Calculated properties

4H-SiC, point defect Co_Si, 4H polytype, charge -1, spin 2, on the hexagonal site of Si, about Cs symmetry, nucleus: Si with 4 C at 1.84 to 1.90 Å, 3.08 Å from the atom with the most spin
functional: PBEsol on HSE06 geometries
remark: the ground state is unsure; not a gapped ground state in this method; the isotropic part lacks core polarization
²⁹Si Fermi contact term: -3.39 MHz
axial component b of the ²⁹Si hyperfine tensor (A∥ = a + 2b): -0.79 MHz

clean Si(100)-p(2×2) surface with asymmetric dimers, Si atom (in C3H9Si; bonded to 3 C, and to Si of the surface) of reacted SiMe3(OH) (split into C3H9Si (on Si) and OH (on Si)), coverage 0.85 per nm²
functional: HSE06 ΔSCF on r2SCAN+rVV10 geometries
remark: its lab check passed, but had no case like this; other products may be lower
Si 2p3/2 XPS peak position on a binding-energy scale zeroed at the adsorbate-free surface's vacuum level and calibrated with one measured line: 104.83 eV
silicon 2p3/2 core-electron binding energy shift (ΔCEBE) from the same level in the substrate: 0.54 eV

the (31-41) twin boundary in hcp Re
functional: PBEsol + spin-orbit coupling + Landauer transport
remark: the same calculation in r2SCAN missed its lab check
RA product: 1.93 fΩ m²
1 − T̄ (T̄ = mean electron transmission probability): 64.8 %
specific Landauer conductance (per unit area): 0.3362 ×10¹⁵ S/m²

(101) surface of α-cristobalite SiO2 with a single-silanol density of 4.9 nm⁻², Cl atom (in C2H5Cl3Ta; bonded to Ta; accepting an H bond from O; one of 3 alike) of the adsorbed product of the step O-TaCl4* + BEt3 → O-TaEtCl3* + BEt2Cl (earlier: TaCl5 binds at O-H and loses Cl as HCl), coverage 0.61 per nm²
functional: HSE06 ΔSCF on r2SCAN+rVV10 geometries
remark: not checked against measurements; the product may have lower forms
Cl 2p3/2 core-electron binding energy (CEBE) shift referenced to the mean CEBE of the inequivalent Cl atoms attached to Ta in an isolated TaCl5 molecule: -1.04 eV